First-principles data

We ran r2SCAN on LaCuO2 [P63/mmc] and found that its density ρ is 5.38 g/cm^3, its energy above the lowest-energy combination of other phases is 19 meV per atom and its E_coh per atom is 5.87 eV per atom.
When Cu2HgSiSe4 [I-42m] is calculated with r2SCAN, the density ρ is 6.19 g/cm^3, the energy above the lowest-energy combination of other phases is -4 meV per atom and the E_coh per atom is 3.23 eV per atom. In the lab, Cu2HgSiSe4 (wurtz-stannite, Pmn21) shows a density of 6.248 g/cm³ (300 K, X-ray).
When tetragonal perovskite lead titanate is calculated with r2SCAN, the density ρ is 7.60 g/cm^3, the energy above the lowest-energy combination of other phases is -27 meV per atom and the E_coh per atom is 5.75 eV per atom. In experiments on PbTiO3 (P4mm), the density is 7.94 g/cm³ (tetragonal, calculated from crystal structure).
When BaLaThCu3Sb4 [P1] is calculated with r2SCAN+rVV10, the density ρ is 8.06 g/cm^3, the energy above the lowest-energy combination of other phases is 29 meV per atom and the E_coh per atom is 4.46 eV per atom.
When Sb2TeSe2 [R3m] is calculated with rev-vdW-DF2, the density ρ is 6.06 g/cm^3 and the energy above the lowest-energy combination of other phases is -2 meV per atom.
When HgP2 [P63/mmc] is calculated with optB86b-vdW, the density ρ is 6.41 g/cm^3 and the energy above the lowest-energy combination of other phases is 23 meV per atom.
When TaIr6InB [F-43m] is calculated with r2SCAN, the density ρ is 18.84 g/cm^3, the energy above the lowest-energy combination of other phases is 53 meV per atom, the E_coh per atom is 7.00 eV per atom and the density of states at the Fermi level is 0.33 per eV per atom.
We ran r2SCAN+rVV10 on K3(O2)Br [P4/mmm] and found that its density ρ is 2.46 g/cm^3, its energy above the lowest-energy combination of other phases is 50 meV per atom and its E_coh per atom is 3.09 eV per atom.
When Mg2InSbTe2 [R3m] is calculated with r2SCAN+rVV10, the density ρ is 4.66 g/cm^3, the energy above the lowest-energy combination of other phases is 93 meV per atom and the E_coh per atom is 3.01 eV per atom.
We ran r2SCAN on Y3Si5 [P-62m] and found that its density ρ is 4.26 g/cm^3, its energy above the lowest-energy combination of other phases is 19 meV per atom, its E_coh per atom is 5.17 eV per atom and its density of states at the Fermi level is 0.34 per eV per atom.
When Ba3Y4O9 [R32] is calculated with r2SCAN, the density ρ is 5.55 g/cm^3, the energy above the lowest-energy combination of other phases is 24 meV per atom and the E_coh per atom is 6.47 eV per atom.
When BeMo2O4 [Ima2] is calculated with r2SCAN+U, the density ρ is 6.18 g/cm^3 and the energy above the lowest-energy combination of other phases is 115 meV per atom.